First-principles data

CuTiHf [P4/nmm], (110) facet | the study of adsorption in HSE06+D4 (starting from r²SCAN's structures) | adsorption energy of N by HSE06+D4: -3.78 eV
Cu₂Ni₃La [P6/mmm], (11-21) facet | the study of adsorption in HSE06+D4 (starting from r²SCAN's structures) | adsorption energy of N by HSE06+D4: -0.70 eV | adsorption energy of O by HSE06+D4: -1.15 eV | adsorption energy of N less that of O by HSE06+D4: 0.442 eV
Nb5In2 [I4/mmm], (107) surface | the study of adsorption in HSE06+D4 (starting from r²SCAN's structures) | adsorption energy of N by HSE06+D4: -3.03 eV
Rh₄Ni₂Ce₂B [I4/mmm], (001) facet | the study of adsorption in HSE06+D4 (starting from r²SCAN's structures) | adsorption energy of N by HSE06+D4: -0.33 eV | adsorption energy of O by HSE06+D4: -1.28 eV | adsorption energy of N less that of O by HSE06+D4: 0.946 eV